DFT results

Compound & Space group & Theory & Result \\
\hline
CaCo2GeP & I4mm & OFR2 & N(E) within ~0.2 eV of E$_F$ 0.664 states/eV per atom \\
HfZrCSi & Pmn21 & GGA-PBEsol & N(E) within ~0.2 eV of E$_F$ 0.475 states/eV per atom; Hill shear modulus 47.04 GPa; Hill-averaged Young's modulus 116.0 GPa; Poisson's ratio (Voigt–Reuss–Hill average) 0.233; longitudinal sound speed in the polycrystalline material 4.040 km s⁻¹; polycrystalline transverse sound velocity 2.382 km s⁻¹ \\
TaMo$_2$ & P4/mmm, #123 & rMS-RPBEl & N(E) within ~0.2 eV of E$_F$ 0.460 states/eV per atom \\
Lu$_3$TeS$_2$ & P$\bar{3}$m1, #164 & GGA-PBEsol & N(E) within ~0.2 eV of E$_F$ 0.484 states/eV per atom; Hill shear modulus 43.49 GPa; Hill-averaged Young's modulus 113.1 GPa; c$_{11}$ 151.8 GPa; c$_{12}$ 53.80 GPa; c$_{13}$ 75.73 GPa \\